Relaxed structures from a DFT study of Ti on Al's site at the perfect basal screw dislocation in AlN (P63mc)

They can include metastable forms and reference structures, such as a clean host or a free molecule. Learned potentials proposed many of the starting structures, and made any amorphous part.

The defect in the perfect supercell (Al287N288Ti, charge +1), relaxed in r2SCAN:
576
Lattice="16.144 -14.9349 0 16.144 14.9349 0 0 0 12.4276" pbc="T T T"
N 17.938 -13.071 0
Al 14.343 -12.458 0
N 14.353 -10.565 0
N 19.728 -10.569 0
Al 12.556 -9.971 0
Al 17.938 -9.966 0
N 12.56 -8.074 0
N 17.937 -8.074 0
N 23.315 -8.074 0
Al 8.974 -7.485 0
Al 14.352 -7.48 0
Al 19.731 -7.478 0
N 8.974 -5.585 0
N 14.354 -5.583 0
N 19.73 -5.582 0
N 25.109 -5.584 0
Al 7.182 -4.999 0
Al 12.56 -4.993 0
Al 17.938 -4.988 0
Al 23.315 -4.993 0
N 7.179 -3.097 0
N 12.559 -3.094 0
N 17.937 -3.091 0
N 23.316 -3.094 0
N 28.695 -3.097 0
Al 3.61 -2.554 0
Al 8.977 -2.508 0
Al 14.353 -2.502 0
Al 19.731 -2.5 0
Al 25.108 -2.506 0
N 3.627 -0.622 0
N 8.973 -0.608 0
N 14.352 -0.602 0
N 19.731 -0.601 0
N 25.111 -0.606 0
N 30.492 -0.611 0
Ti 1.794 -0.065 0
Al 7.187 -0.018 0
Al 12.559 -0.015 0
Al 17.938 -0.011 0
Al 23.316 -0.015 0
Al 28.686 -0.019 0
N 7.174 1.88 0
N 12.556 1.886 0
N 17.938 1.889 0
N 23.319 1.886 0
N 28.701 1.879 0
Al 3.62 2.482 0
Al 8.972 2.473 0
Al 14.35 2.476 0
Al 19.731 2.477 0
Al 25.112 2.473 0
N 8.966 4.371 0
N 14.349 4.377 0
N 19.732 4.379 0
N 25.116 4.373 0
Al 7.175 4.964 0
Al 12.554 4.962 0
Al 17.938 4.966 0
Al 23.321 4.962 0
N 12.553 6.863 0
N 17.938 6.871 0
N 23.323 6.863 0
Al 14.345 7.448 0
Al 8.966 7.451 0
Al 19.734 7.452 0
N 14.345 9.351 0
N 19.732 9.362 0
Al 12.548 9.936 0
Al 17.938 9.933 0
N 17.938 11.864 0
Al 14.339 12.419 0
N 15.246 -13.059 1.554
Al 17.025 -12.453 1.58
N 11.663 -10.564 1.553
N 17.043 -10.57 1.551
Al 15.245 -9.968 1.554
Al 20.629 -9.968 1.556
N 9.87 -8.074 1.553
N 15.25 -8.074 1.553
N 20.625 -8.074 1.552
Al 11.663 -7.483 1.554
Al 17.041 -7.477 1.554
Al 22.42 -7.481 1.553
N 6.283 -5.584 1.554
N 11.664 -5.584 1.553
N 17.042 -5.582 1.553
N 22.419 -5.583 1.553
Al 9.871 -4.996 1.554
Al 15.249 -4.99 1.553
Al 20.627 -4.99 1.554
Al 26.004 -4.996 1.554
N 4.491 -3.098 1.558
N 9.87 -3.096 1.554
N 15.248 -3.092 1.553
N 20.626 -3.092 1.553
N 26.005 -3.096 1.554
Al 6.292 -2.514 1.556
Al 11.664 -2.505 1.554
Al 17.041 -2.5 1.553
Al 22.419 -2.503 1.554
Al 27.796 -2.51 1.555
N 0.877 -0.622 1.586
N 6.289 -0.611 1.556
N 11.663 -0.605 1.553
N 17.041 -0.601 1.553
N 22.421 -0.603 1.553
N 27.801 -0.609 1.554
Al 4.518 -0.014 1.584
Al 9.872 -0.017 1.554
Al 15.248 -0.012 1.553
Al 20.627 -0.012 1.553
Al 26.004 -0.017 1.554
Al 31.347 -0.014 1.564
N 4.486 1.876 1.555
N 9.865 1.882 1.554
N 15.247 1.888 1.553
N 20.628 1.888 1.553
N 26.01 1.882 1.553
Al 6.288 2.475 1.556
Al 11.66 2.473 1.554
Al 17.041 2.477 1.553
Al 22.422 2.475 1.553
Al 27.8 2.472 1.554
N 6.275 4.37 1.553
N 11.657 4.373 1.553
N 17.04 4.379 1.553
N 22.424 4.376 1.553
Al 9.864 4.962 1.554
Al 15.246 4.964 1.554
Al 20.63 4.964 1.553
Al 26.011 4.962 1.553
N 9.861 6.861 1.553
N 15.246 6.867 1.554
N 20.631 6.867 1.553
Al 11.655 7.449 1.554
Al 22.428 7.448 1.554
Al 17.04 7.451 1.554
N 11.655 9.35 1.554
N 17.04 9.361 1.553
Al 15.237 9.93 1.555
Al 20.637 9.93 1.559
N 15.24 11.837 1.554
Al 17.029 12.381 1.571
N 17.938 -13.059 3.108
Al 14.343 -12.46 3.113
N 14.353 -10.565 3.106
N 19.73 -10.566 3.106
Al 12.556 -9.972 3.107
Al 17.939 -9.968 3.109
N 12.56 -8.074 3.107
N 17.937 -8.074 3.106
N 23.315 -8.074 3.107
Al 8.974 -7.485 3.107
Al 14.352 -7.481 3.107
Al 19.731 -7.479 3.107
N 8.974 -5.585 3.107
N 14.354 -5.583 3.107
N 19.73 -5.583 3.107
N 25.108 -5.585 3.107
Al 7.182 -4.999 3.109
Al 12.56 -4.993 3.107
Al 17.938 -4.989 3.107
Al 23.315 -4.993 3.107
N 7.18 -3.098 3.108
N 12.559 -3.094 3.107
N 17.937 -3.091 3.107
N 23.316 -3.094 3.107
N 28.695 -3.098 3.108
Al 3.593 -2.516 3.112
Al 8.977 -2.509 3.108
Al 14.353 -2.502 3.107
Al 19.73 -2.501 3.107
Al 25.108 -2.506 3.107
N 3.588 -0.611 3.107
N 8.974 -0.608 3.108
N 14.352 -0.602 3.107
N 19.731 -0.601 3.107
N 25.111 -0.606 3.107
N 30.485 -0.612 3.113
Al 1.805 -0.015 3.146
Al 7.188 -0.019 3.112
Al 12.559 -0.015 3.107
Al 17.938 -0.011 3.107
Al 23.316 -0.015 3.107
Al 28.687 -0.019 3.111
N 7.175 1.88 3.108
N 12.556 1.885 3.107
N 17.938 1.889 3.107
N 23.319 1.885 3.107
N 28.7 1.88 3.107
Al 3.591 2.476 3.112
Al 8.972 2.473 3.108
Al 14.35 2.475 3.107
Al 19.732 2.476 3.107
Al 25.112 2.473 3.107
N 8.966 4.371 3.107
N 14.349 4.376 3.106
N 19.732 4.378 3.106
N 25.116 4.373 3.107
Al 7.174 4.963 3.108
Al 12.554 4.962 3.107
Al 17.938 4.964 3.107
Al 23.321 4.962 3.107
N 12.553 6.862 3.107
N 17.938 6.868 3.106
N 23.323 6.862 3.107
Al 14.346 7.448 3.108
Al 19.734 7.448 3.108
Al 8.965 7.451 3.107
N 14.346 9.35 3.108
N 19.734 9.351 3.108
Al 12.549 9.935 3.108
Al 17.94 9.929 3.113
N 17.941 11.836 3.112
Al 14.339 12.42 3.113
N 15.248 -13.056 4.66
Al 17.037 -12.46 4.667
N 11.663 -10.564 4.66
N 17.042 -10.565 4.659
Al 15.247 -9.97 4.661
Al 20.629 -9.971 4.662
N 9.87 -8.074 4.66
N 15.249 -8.074 4.66
N 20.626 -8.074 4.66
Al 11.663 -7.484 4.66
Al 17.041 -7.48 4.661
Al 22.42 -7.482 4.66
N 6.282 -5.585 4.66
N 11.664 -5.585 4.66
N 17.042 -5.583 4.66
N 22.419 -5.584 4.66
Al 9.871 -4.996 4.661
Al 15.249 -4.991 4.66
Al 20.627 -4.991 4.66
Al 26.004 -4.996 4.661
N 4.488 -3.098 4.661
N 9.87 -3.096 4.661
N 15.249 -3.092 4.66
N 20.626 -3.092 4.66
N 26.005 -3.096 4.661
Al 6.285 -2.511 4.662
Al 11.664 -2.505 4.66
Al 17.042 -2.501 4.66
Al 22.419 -2.503 4.66
Al 27.796 -2.51 4.662
N 0.892 -0.613 4.666
N 6.281 -0.61 4.66
N 11.663 -0.605 4.66
N 17.042 -0.601 4.66
N 22.421 -0.604 4.66
N 27.799 -0.609 4.662
Al 4.493 -0.021 4.667
Al 9.872 -0.017 4.661
Al 15.249 -0.013 4.66
Al 20.627 -0.013 4.66
Al 26.004 -0.017 4.661
Al 31.384 -0.02 4.665
N 4.484 1.878 4.66
N 9.866 1.882 4.661
N 15.247 1.888 4.66
N 20.628 1.888 4.66
N 26.01 1.882 4.66
Al 6.281 2.472 4.662
Al 11.66 2.473 4.66
Al 17.041 2.476 4.66
Al 22.422 2.474 4.66
Al 27.8 2.472 4.661
N 6.276 4.37 4.66
N 11.657 4.373 4.66
N 17.04 4.377 4.66
N 22.424 4.375 4.66
Al 9.864 4.961 4.66
Al 15.246 4.962 4.66
Al 20.63 4.962 4.66
Al 26.011 4.962 4.66
N 9.861 6.861 4.66
N 15.245 6.864 4.66
N 20.631 6.864 4.66
Al 11.655 7.449 4.661
Al 17.039 7.447 4.662
Al 22.426 7.448 4.661
N 11.655 9.349 4.661
N 17.039 9.35 4.661
Al 15.243 9.934 4.662
Al 20.634 9.934 4.663
N 15.245 11.837 4.661
Al 17.037 12.419 4.666
N 17.939 -13.057 6.214
Al 14.347 -12.463 6.214
N 14.353 -10.565 6.214
N 19.73 -10.566 6.214
Al 12.557 -9.973 6.214
Al 17.939 -9.97 6.214
N 12.56 -8.074 6.214
N 17.937 -8.074 6.214
N 23.315 -8.075 6.214
Al 8.973 -7.485 6.214
Al 14.352 -7.481 6.214
Al 19.731 -7.48 6.214
N 8.974 -5.585 6.214
N 14.354 -5.583 6.214
N 19.73 -5.583 6.214
N 25.108 -5.585 6.214
Al 7.181 -4.999 6.214
Al 12.56 -4.993 6.214
Al 17.938 -4.99 6.214
Al 23.315 -4.994 6.214
N 7.179 -3.097 6.214
N 12.56 -3.094 6.214
N 17.937 -3.092 6.214
N 23.315 -3.094 6.214
N 28.697 -3.098 6.214
Al 3.59 -2.514 6.214
Al 8.975 -2.508 6.214
Al 14.353 -2.502 6.214
Al 19.73 -2.501 6.214
Al 25.107 -2.506 6.214
N 3.586 -0.611 6.214
N 8.972 -0.608 6.214
N 14.352 -0.603 6.214
N 19.731 -0.602 6.214
N 25.109 -0.606 6.214
N 30.49 -0.611 6.214
Al 1.795 -0.02 6.214
Al 7.182 -0.019 6.214
Al 12.56 -0.015 6.214
Al 17.938 -0.012 6.214
Al 23.316 -0.015 6.214
Al 28.694 -0.019 6.214
N 7.175 1.88 6.214
N 12.556 1.885 6.214
N 17.938 1.888 6.214
N 23.319 1.885 6.214
N 28.701 1.88 6.214
Al 3.589 2.473 6.214
Al 8.971 2.472 6.214
Al 14.35 2.475 6.214
Al 19.732 2.475 6.214
Al 25.112 2.473 6.214
N 8.966 4.371 6.214
N 14.348 4.375 6.214
N 19.732 4.376 6.214
N 25.116 4.372 6.214
Al 7.174 4.962 6.214
Al 12.554 4.961 6.214
Al 17.938 4.962 6.214
Al 23.321 4.961 6.214
N 12.553 6.862 6.214
N 17.938 6.864 6.214
N 23.323 6.862 6.214
Al 14.346 7.448 6.214
Al 19.733 7.448 6.214
Al 8.965 7.45 6.214
N 14.346 9.35 6.214
N 19.733 9.35 6.214
Al 12.55 9.936 6.214
Al 17.939 9.932 6.214
N 17.939 11.835 6.214
Al 14.343 12.423 6.214
N 15.248 -13.056 7.768
Al 17.038 -12.46 7.761
N 11.663 -10.564 7.767
N 17.042 -10.565 7.768
Al 15.247 -9.97 7.766
Al 20.629 -9.971 7.766
N 9.87 -8.074 7.767
N 15.249 -8.074 7.767
N 20.626 -8.074 7.768
Al 11.663 -7.484 7.767
Al 17.041 -7.48 7.767
Al 22.42 -7.482 7.767
N 6.282 -5.585 7.767
N 11.664 -5.585 7.767
N 17.042 -5.583 7.767
N 22.419 -5.584 7.767
Al 9.871 -4.996 7.767
Al 15.249 -4.991 7.767
Al 20.627 -4.991 7.767
Al 26.004 -4.996 7.767
N 4.488 -3.098 7.766
N 9.87 -3.096 7.767
N 15.249 -3.092 7.767
N 20.626 -3.092 7.767
N 26.005 -3.096 7.767
Al 6.285 -2.511 7.766
Al 11.664 -2.505 7.767
Al 17.042 -2.501 7.767
Al 22.419 -2.503 7.767
Al 27.796 -2.51 7.766
N 0.892 -0.613 7.761
N 6.281 -0.61 7.767
N 11.663 -0.605 7.767
N 17.042 -0.601 7.767
N 22.421 -0.604 7.767
N 27.799 -0.609 7.765
Al 4.492 -0.021 7.76
Al 9.872 -0.017 7.766
Al 15.249 -0.013 7.767
Al 20.627 -0.013 7.767
Al 26.004 -0.017 7.766
Al 31.384 -0.02 7.763
N 4.484 1.878 7.768
N 9.866 1.882 7.767
N 15.247 1.888 7.767
N 20.628 1.888 7.768
N 26.01 1.882 7.767
Al 6.281 2.472 7.766
Al 11.66 2.473 7.767
Al 17.041 2.476 7.767
Al 22.422 2.474 7.767
Al 27.8 2.472 7.766
N 6.276 4.37 7.768
N 11.657 4.373 7.767
N 17.04 4.377 7.768
N 22.424 4.375 7.767
Al 9.864 4.961 7.767
Al 15.246 4.962 7.767
Al 20.63 4.962 7.767
Al 26.011 4.962 7.767
N 9.861 6.861 7.767
N 15.245 6.864 7.767
N 20.631 6.864 7.767
Al 11.655 7.449 7.767
Al 17.039 7.447 7.766
Al 22.426 7.448 7.767
N 11.655 9.349 7.767
N 17.039 9.35 7.766
Al 15.243 9.934 7.766
Al 20.634 9.934 7.765
N 15.245 11.837 7.767
Al 17.037 12.419 7.761
N 17.938 -13.059 9.319
Al 14.343 -12.46 9.315
N 14.353 -10.565 9.321
N 19.73 -10.566 9.321
Al 12.556 -9.972 9.32
Al 17.939 -9.968 9.318
N 12.56 -8.074 9.321
N 17.937 -8.074 9.322
N 23.315 -8.074 9.321
Al 8.974 -7.485 9.32
Al 14.352 -7.481 9.32
Al 19.731 -7.479 9.32
N 8.974 -5.585 9.32
N 14.354 -5.583 9.321
N 19.73 -5.583 9.321
N 25.108 -5.585 9.321
Al 7.182 -4.999 9.319
Al 12.56 -4.993 9.32
Al 17.938 -4.989 9.32
Al 23.315 -4.993 9.32
N 7.18 -3.098 9.319
N 12.559 -3.094 9.321
N 17.937 -3.091 9.321
N 23.316 -3.094 9.321
N 28.695 -3.098 9.32
Al 3.593 -2.516 9.315
Al 8.977 -2.509 9.319
Al 14.353 -2.502 9.32
Al 19.73 -2.501 9.321
Al 25.108 -2.506 9.32
N 3.588 -0.611 9.32
N 8.974 -0.608 9.32
N 14.352 -0.602 9.321
N 19.731 -0.601 9.321
N 25.111 -0.606 9.32
N 30.485 -0.612 9.315
Al 1.805 -0.015 9.282
Al 7.188 -0.019 9.315
Al 12.559 -0.015 9.32
Al 17.938 -0.011 9.321
Al 23.316 -0.015 9.321
Al 28.687 -0.019 9.316
N 7.175 1.88 9.32
N 12.556 1.885 9.321
N 17.938 1.889 9.321
N 23.319 1.885 9.321
N 28.7 1.88 9.32
Al 3.591 2.476 9.316
Al 8.972 2.473 9.32
Al 14.35 2.475 9.321
Al 19.732 2.476 9.321
Al 25.112 2.473 9.32
N 8.966 4.371 9.321
N 14.349 4.376 9.321
N 19.732 4.378 9.321
N 25.116 4.373 9.321
Al 7.175 4.963 9.32
Al 12.554 4.962 9.321
Al 17.938 4.964 9.321
Al 23.321 4.962 9.32
N 12.553 6.862 9.321
N 17.938 6.868 9.321
N 23.323 6.862 9.32
Al 14.346 7.448 9.319
Al 19.734 7.448 9.319
Al 8.965 7.451 9.321
N 14.346 9.35 9.319
N 19.734 9.351 9.319
Al 12.549 9.935 9.32
Al 17.94 9.929 9.314
N 17.941 11.836 9.316
Al 14.339 12.42 9.315
Al 17.025 -12.453 10.848
N 0.876 -0.622 10.841
Al 4.518 -0.014 10.844
N 15.246 -13.059 10.874
N 11.663 -10.564 10.874
N 17.043 -10.57 10.876
Al 15.245 -9.968 10.874
Al 20.629 -9.968 10.871
N 9.87 -8.074 10.874
N 15.25 -8.074 10.874
N 20.625 -8.074 10.875
Al 11.663 -7.483 10.874
Al 17.041 -7.477 10.874
Al 22.42 -7.481 10.874
N 6.283 -5.584 10.874
N 11.664 -5.584 10.874
N 17.042 -5.582 10.874
N 22.419 -5.583 10.874
Al 9.871 -4.996 10.874
Al 15.249 -4.99 10.874
Al 20.627 -4.99 10.874
Al 26.004 -4.996 10.874
N 4.491 -3.098 10.87
N 9.87 -3.096 10.874
N 15.248 -3.092 10.874
N 20.626 -3.092 10.874
N 26.005 -3.096 10.874
Al 6.292 -2.514 10.872
Al 11.664 -2.505 10.874
Al 17.041 -2.5 10.874
Al 22.419 -2.503 10.874
Al 27.796 -2.51 10.873
N 6.289 -0.611 10.872
N 11.663 -0.605 10.874
N 17.041 -0.601 10.874
N 22.421 -0.603 10.874
N 27.801 -0.609 10.873
Al 9.872 -0.017 10.874
Al 15.248 -0.012 10.874
Al 20.627 -0.012 10.874
Al 26.004 -0.017 10.874
Al 31.347 -0.014 10.863
N 4.486 1.876 10.873
N 9.865 1.882 10.874
N 15.247 1.888 10.874
N 20.628 1.888 10.874
N 26.01 1.882 10.874
Al 6.288 2.475 10.872
Al 11.66 2.473 10.874
Al 17.041 2.477 10.874
Al 22.422 2.475 10.874
Al 27.8 2.472 10.873
N 6.275 4.37 10.874
N 11.657 4.373 10.874
N 17.04 4.379 10.875
N 22.424 4.376 10.874
Al 9.864 4.962 10.874
Al 15.246 4.964 10.874
Al 20.63 4.964 10.874
Al 26.011 4.962 10.874
N 9.861 6.861 10.874
N 15.246 6.867 10.874
N 20.631 6.867 10.875
Al 11.655 7.449 10.874
Al 22.428 7.448 10.874
Al 17.04 7.451 10.874
N 11.655 9.35 10.874
N 17.04 9.362 10.874
Al 15.237 9.93 10.873
Al 20.637 9.93 10.869
N 15.24 11.837 10.873
Al 17.029 12.381 10.857
